## CoPd5 in Cmmm, (100) surface, 3.8 Å film
PET-OMat-S (machine-learned potential) results
surface energy: 1.53 J/m2

## Hf₂CuGe in P2₁/m, monoclinic, (010) surface, 11.2 Å thick film
HSEsol results
remark: doubtful: it includes the strain energy of another functional's geometry
surface energy: 2.21 J/m2

## Fe3Sn in P63/mmc, (10-10) surface, 13.9 Å film
MACE-MPA-0 (machine-learned potential) results
surface energy: 1.09 J/m2

## LaPtSbO₆ in P312, trigonal, (112̄0) surface, 5.3 Å thick film
GGA-PBEsol results
surface energy: 1.33 J/m2

## ScNi₅Al₄ in P4/mmm, tetragonal, (110) surface, 6.1 Å thick film
GGA-PBEsol results
surface energy: 1.68 J/m2

## TiHf₂NbC₄ in R3m, rhombohedral, (112̄0) surface, 6.4 Å thick film
GGA-PBEsol results
surface energy: 3.69 J/m2

## BeCd₂SeTe₂ in Imm2, orthorhombic, (010) surface, 8.5 Å thick film
GGA-PBEsol results
surface energy: 0.33 J/m2

## Ni₈Sb in I4/mmm, tetragonal, (101) surface, 12.9 Å thick film
GAM results
remark: doubtful: it includes the strain energy of another functional's geometry
surface energy: 2.10 J/m2

## MgAgCuIn in F4̄3m, cubic, (110) surface, 6.9 Å thick film
HSE results
remark: doubtful: it includes the strain energy of another functional's geometry
surface energy: 0.79 J/m2

## CuBiO₃ in P2₁/c, monoclinic, (001) surface, 12.6 Å thick film
r²SCAN results
surface energy: 0.37 J/m2

## Ni₅Cu in P4/mmm, tetragonal, (110) surface, 3.5 Å thick film
MEAM (force field) results
surface energy: 1.81 J/m2

## CaTi₂Ir₂ in I4/mmm, tetragonal, (100) surface, 6.3 Å thick film
r²SCAN results
surface energy: 1.78 J/m2

## Au₂Cu in Pnma, orthorhombic, (010) surface, 6.0 Å thick film
MACE-MPA-0 (machine-learned potential) results
surface energy: 0.94 J/m2

## HgF₂ (mercuric fluoride) in Fm3̄m, cubic, (110) surface, 9.8 Å thick film
r²SCAN results
surface energy: 0.53 J/m2

## La₂Rh₂Pd in P4/mbm, tetragonal, (101) surface, 12.0 Å thick film
HISS results
remark: doubtful: it includes the strain energy of another functional's geometry
surface energy: 0.96 J/m2

## V₄NiGa in Cmmm, orthorhombic, (100) surface, 7.8 Å thick film
r2SCAN+SOC results
remark: doubtful: it includes the strain energy of another functional's geometry
surface energy: 2.45 J/m2